Computed values

Na3VS2Se2 (Cmm2); r²SCAN+D3(BJ)-ATM; εs: 3.3